[r²SCAN] a-In–Ga–Zn–O with cation ratio In:Ga:Zn = 2:1:1, Zn atom (bonded to 4 O; 3.10 Å from the defect) at interstitial H (charge -1; as H on metal; nearest metals In at 1.8 Å, Zn at 2.0 Å, In at 2.8 Å, In at 2.9 Å and Ga at 2.9 Å) (remark: such values missed their lab check; a learned potential made the glass; usually not the lowest form at this charge): quadrupole coupling C_Q of ⁶⁷Zn = 14.4 MHz, field-gradient asymmetry η = 0.50
[r²SCAN + transition-state theory with a kT/h prefactor] threefold-coordinated Ge with a dangling bond, bonded to two Ge and one Si, near the interface of SiO2 on strain-relaxed Si0.25Ge0.75(001), 0.5 Å into the Si0.25Ge0.75 from interface 2, total charge 0, reaction: Ge• + H2 → Ge-H + H (remark: one path at one site in one model; the released atom ends up bonded, not free; more than one step, with one saddle converged; the same calculation in HSE06 missed its lab check): log10 of the zero-point-corrected forward rate per second (at 125 °C) = -4.3, log10 of the zero-point-corrected forward rate per second (at 400 °C) = 3.0
[detailed balance with unit sticking on optB88-vdW//rev-vdW-DF2] AlCl3 on Mo(111) (remark: the same calculation in rev-vdW-DF2 missed its lab check on binding energies): log10 of the desorption rate constant in s⁻¹ (200 °C) = -23.2, log10 of the desorption rate constant in s⁻¹ (300 °C) = -16.2, log10 of the desorption rate constant in s⁻¹ (400 °C) = -11.4
[r²SCAN+rVV10] free-standing (010) slab of nonpolar orthorhombic (Pbcn) Hf0.5Zr0.5O2 with 2 cation layers, indexed on a 4.9 × 5.7 × 5.2 Å cell, Hf and Zr in alternate planes, bare (remark: the same calculation in HSE06 missed its lab check; it may have no barrier to the lower form; only metastable; the k-mesh can miss a band edge): ionisation energy (from the bulk band edge, face with the higher vacuum level) = 5.72 eV, ionisation energy (from the bulk band edge, face with the lower vacuum level) = 5.44 eV
[PBEsol on HSE06 geometries] zincite (ZnO), V_Zn-In_Zn, charge 0, spin 1/2, about C1 symmetry, nucleus: In with 4 O at 1.98 to 2.16 Å, part of the defect, 4.56 Å from the atom with the most spin (remark: the isotropic part lacks core polarization): isotropic ¹¹⁵In hyperfine coupling a = -6.13 MHz, axial ¹¹⁵In hyperfine coupling b (A∥ = a + 2b) = -0.02 MHz
[DD-PBE0 on HSE06 geometries] antiferrodistortive TiSrO3, Mg_Ti center, charge -1, spin 1/2, about C1 symmetry, nucleus: O with 2 Ti at 1.90 to 2.06 Å and 4 Sr at 2.75 to 2.79 Å, 5.18 Å from the atom with the most spin (remark: this charge is never the stable one; some of the distortion may be the host's own; the sign means little, as η is near 1): quadrupole coupling eQVzz/h of ¹⁷O = -1.20 MHz
[r²SCAN+rVV10] pristine bixbyite In2O3(111) surface, ligand transfer O* + Hhfac → O-H* + hfac*, which hands hfac to a top In atom (originally bonded to 5 O), 1.78 nm² cell (remark: not checked against measurements; no saddle was found; the barrier from the intact adsorbed state is unknown): activation barrier (from the start of the path) = 0.00 eV
[r²SCAN-D4//ωB97X-D3(BJ)] the gas-phase dissociative ionization e⁻ + SrO → Sr + O⁺ + 2 e⁻ (remark: not checked against measurements): thermochemical threshold energy at 0 K = 18.47 eV
[LAK on r²SCAN geometries] a-In–Ga–Zn–O with cation ratio In:Ga:Zn = 1:3:6, O atom (bonded to 2 Ga and 2 Zn at 1.89 to 2.15 Å), defect-free, quenched sample 2 (remark: such values missed their lab check; a learned potential made the glass): quadrupole coupling C_Q of ¹⁷O = 2.74 MHz
[ωB97X-D3(BJ)] gaseous BaI2, name: barium diiodide: harmonic wavenumber (mode 1 of 3 in ascending order) = 22 cm-1, harmonic wavenumber (mode 2 of 3 in ascending order) = 146 cm-1, harmonic wavenumber (mode 3 of 3 in ascending order) = 189 cm-1
[ωB97M-V//r²SCAN+rVV10] amorphous TiO2 with 4.1 OH/nm², reaction O-H* + MoF6 → O-MoF5* + HF (with that O pulled off the surface in the product's settled form), 1.46 nm² cell (remark: r2SCAN+rVV10 missed its lab check on barriers; a higher saddle may lie on the way; an unconfirmed saddle; one patch of a glass that a learned potential made): activation barrier (from the adsorbed state) = 0.64 eV, transition-state energy (relative to the separated reactants) = -0.33 eV
[HSE] monoclinic HfO2, As_O center, on the O site with 4 Hf neighbours at a mean 2.20 Å, net spin 0 μB at charge +3 and 1 μB at charge +2, in a metastable form at charge +2 (remark: it has rearranged away from the named sites; one charge is never the lowest (negative U); such values missed their lab check): relaxation energy (charge +3, from the geometry of charge +2) = 1.94 eV, Huang Rhys factor (charge +3, from the geometry of charge +2) = 48, effective phonon energy (charge +3, along the +3/+2 configuration coordinate) = 37 meV, relaxation energy (charge +2, from the geometry of charge +3) = 1.50 eV, Huang Rhys factor (charge +2, from the geometry of charge +3) = 53, effective phonon energy (charge +2, along the +3/+2 configuration coordinate) = 24 meV